single tantalum atom substituted into the rhodium lattice 4.3 Å beneath the (111) face
functional: BEEF-vdW on rescaled rev-vdW-DF2 geometries
remark: the same calculation in rev-vdW-DF2 missed its lab check on pure metals
substitutional energy of Ta at the Rh site (μ_Ta and μ_Rh from the pure solids): -2.08 eV

bare Ru(0001), reaction HfCp(NMe2)3 → C11H22HfN3* + H* (by C-H scission; HfCp(NMe2)3 = (cyclopentadienyl)tris(dimethylamido)hafnium) at a full inhibitor layer of methanesulfonic acid (bound by MeSO3H → CH3SO3* + ½ H2; 5.7 per nm²), less one molecule per cell,, 1.57 nm² cell, gas at 10 Pa
functional: transition-state theory on rev-vdW-DF2//r²SCAN+rVV10
remark: not checked against measurements; a product has no bond to the surface, and might desorb; the inhibitors move aside, over an unknown barrier; with estimated vibrations
log10(k_−1/s⁻¹) for the reverse step at 250 °C: -1.7

reaction in which H2O2 in water oxidizes the indium–arsenic bond of the InAs model cluster In(OH)2(H2O)-AsH2, reactants plus 3 explicit H2O, etchant conc. 1 M, multistep oxidative route
functional: DLPNO-CCSD(T)/CBS//B3LYP-D4 plus ωB97M-V/SMD solvation
remark: this method missed its lab check; includes the metal's uptake of water; the metal may hold too few waters
Gibbs free energy of the reactant complex relative to the separated reactants at 25 °C: -2.0 kJ mol⁻¹
Gibbs energy of the first transition state relative to the separated reactants (As-O forms, O-O breaks and 2 H transfers, 25 °C): 96.3 kJ/mol
Gibbs energy of the first intermediate relative to the separated reactants (with the bond whole and no new group other than water on the metal after the oxidant has split, 25 °C): -238.3 kJ/mol
free energy at 25 °C of the second activated complex (2 hydrogen transfers) relative to the sum of the individual reactant free energies: -226.4 kJ mol⁻¹
Gibbs energy of the second intermediate relative to the separated reactants (with the bond whole and no new group other than water on the metal after the oxidant has split, 25 °C): -262.0 kJ/mol
G_rel of the 3rd TS (In-As bond-breaking step, T = 25 °C, zero at isolated reactants): -239.7 kJ mol⁻¹

amorphous ternary oxide containing gallium and zinc in a mole ratio of 1 to 2, O atom (bonded to 3 Zn; to 4 Zn without the defect; 3.41 Å from the defect) at an O vacancy holding one H (charge +1; as H on metal; the missing O was bonded to 1 Ga and 3 Zn; nearest metals Ga at 1.8 Å, Zn at 1.9 Å, Zn at 2.4 Å, Zn at 3.0 Å and Zn at 3.2 Å)
functional: LAK on r²SCAN geometries
remark: such values missed their lab check; a learned potential made the glass; the sign means little, as η is near 1
¹⁷O NMR quadrupolar coupling parameter C_Q: 3.09 MHz

wurtzite GaN (space group P63mc, no. 186), point defect B_{Ga}, charge +1, spin 1/2, about C3v symmetry, nucleus: N with 4 Ga at 1.94 to 1.95 Å, 2.98 Å from the atom with the most spin, mean of 3 alike
functional: DD-PBE0 on HSE06 geometries
isotropic hyperfine parameter A_iso of ¹⁴N: 3.76 MHz
b(¹⁴N) in A∥ = a + 2b: 2.61 MHz
¹⁴N nuclear quadrupole coupling constant: 0.22 MHz
spin-up minus spin-down electron count in the atom's Voronoi cell: 0.045 electrons

gas-phase reaction Ru(Me-amd)2(CO)2 + H2 → RuH(Me-amd)(CO)2 + HMe-amd, Me-amd: N,N'-dimethylacetamidinato
functional: transition-state theory on r²SCAN-D4//PBE0-D3(BJ)
remark: not checked against measurements; oxidative addition wasn't searched
common logarithm of the pseudo-unimolecular rate constant in s⁻¹ at 200 °C with the co-reactant at 100 Pa: -6.0
common logarithm of the pseudo-unimolecular rate constant in s⁻¹ at 300 °C with the co-reactant at 100 Pa: -4.2
common logarithm of the pseudo-unimolecular rate constant in s⁻¹ at 400 °C with the co-reactant at 100 Pa: -2.8

the reaction 3 Mo(CO)6(g) + SiH4(g) → Mo3Si(s) + 18 CO(g) + 2 H2(g)
functional: optB88-vdW//rev-vdW-DF2
remark: this method missed its lab check, putting depositions too far uphill
ZPE-uncorrected reaction energy (electronic energies only): 14.00 eV
reaction Gibbs energy at 200 °C with all gaseous species at partial pressures of 1 bar: 2.23 eV
reaction Gibbs energy at 300 °C with all gaseous species at partial pressures of 1 bar: -0.01 eV
reaction Gibbs energy at 400 °C with all gaseous species at partial pressures of 1 bar: -2.21 eV

Cu(111) + adatom, reaction Cu(HCOO)* → Cu(HCOO)(g) at the added Cu atom (originally bonded to 3 Cu), 1.37 nm² supercell
functional: RPBE//r²SCAN+rVV10
remark: not checked against measurements
desorption energy (E_des) of the etch product: 1.98 eV

ZrO2 in the amorphous state, reaction Zr-O + H2O → Zr-OH + H-O of one molecule with one Zr-O bond, scission of a representative 2.05 Å bond, with 6 O around the attacked zirconium and 3 Zr around the leaving oxygen, whose other bonds lie 99° and 125° from it
functional: rev-vdW-DF2 on r²SCAN+rVV10 geometries
remark: the same calculation in r2SCAN+rVV10 missed its lab check on reaction energies; a learned potential made the glass; other bonds change too; the search is unsure in glasses with a metal; the attacked bond doesn't fully break
energy change on reaction, starting from the free gas and the gas-free glass (negative when favoured): 0.10 eV

Mo–ring bond cleavage in Mo(cyclo[CCHCHCHCH])(CO)2(NO)* on Mo(321) to give adsorbed Mo(CO)2(NO) and adsorbed cyclo[CCHCHCHCH]
functional: RPBE//rev-vdW-DF2
remark: the path may rise further; the barrier may be far too high, as the path may not begin at the reactant's lowest pose; only an estimate, as no saddle converged
forward barrier Ea,fwd, referenced to the adsorbed reactant: 1.52 eV

free-standing HfO2 slab (parent phase: tetragonal P42/nmc, orientation: (110), cation layers: 6), planes indexed using lattice constants 3.6, 3.6, 5.2 Å, after adsorption of 1 NH3 on each face of the 26 Å² cell
functional: r²SCAN+rVV10
remark: not checked against measurements; the film left that phase as it relaxed, and what it became depends on the search
average M–NH2 bond length for surface NH2 coordinated to 2 cations: 2.24 Å
average Bader charge per surface NH2 group with 2 cation neighbors: -0.58 e
mean cation–O bond length for 2-coordinate O at the surface: 2.00 Å
mean Bader charge of 2-coordinate oxygen at the surface: -1.26 e
mean cation–O bond length for 3-coordinate O at the surface: 2.10 Å
mean Bader charge of 3-coordinate oxygen at the surface: -1.32 e

thermal ALD of Ni2Si on Ni-terminated δ-Ni2Si(100) (axes b < a < c) from Ni(iPr-dad)2, then Si2Cl6, then H2, doses: 10 Pa for 2 s then 100 Pa for 10 s then 100 Pa for 10 s, with 5 s purges, iPr-dad: 1,4-diisopropyl-1,4-diazabutadiene
functional: a mean-field microkinetic model on r²SCAN+rVV10//rev-vdW-DF2 (worse than guessing on published processes)
remark: this model missed its lab check; growth from the precursor alone may be false; the model has no sink for the precursor's carbon, so any that stays limits growth; some by-products' volatility is assumed; near this end, may be a numerical spike; near this end, growth that counts as self-limited may still rise with the dose
low-temperature edge of the ALD window for temperatures scanned from 50 to 400 °C: 325 °C

SiMe3(NEt2) adsorbed on α-cristobalite SiO2(101) with 4.9 single silanols per nm², intact molecule, surface coverage 0.61 nm^-2
functional: r²SCAN+rVV10
remark: this method missed its lab check
adsorption energy E_ads (negative = exothermic): -1.02 eV

AlN(10-10) slab with a single H adsorbed on every top-layer N and a single NH2 on every top-layer Al, band of the symmetric N-H stretch of weakly hydrogen-bonded NH2 bonded to Al (3 modes per cell) at the reacting site after the step N-H* + HfCl4 → N-HfCl3* + HCl, 0.9 nm² surface cell
functional: PBEsol
remark: not checked against measurements; the product may have lower forms
integrated IR absorption intensity per cell, polarised along the surface normal: 15 km/mol

amorphous InGaZnO4 (cooled at 3 K/ps), O atom (bonded to 1 In and 3 Zn at 1.94 to 2.23 Å), defect-free, quenched sample 8
functional: r²SCAN with semicore states
remark: such values missed their lab check; a learned potential made the glass
¹⁷O NMR quadrupolar coupling parameter C_Q: -2.33 MHz

Pca2₁ Hf0.5Zr0.5O2 with 6.25% Y on cation sites, compensated by vacancies on 1.56% of O sites, (001) thin film, -3% epitaxial strain, one Hf15Zr15Y2O63 SQS supercell, lowest unconstrained path found for ferroelectric switching of 32 f.u.
functional: r²SCAN
remark: not checked against measurements; the path passes a structure below both polar states
energy barrier to polarisation reversal, ΔEb: 24.8 meV per formula unit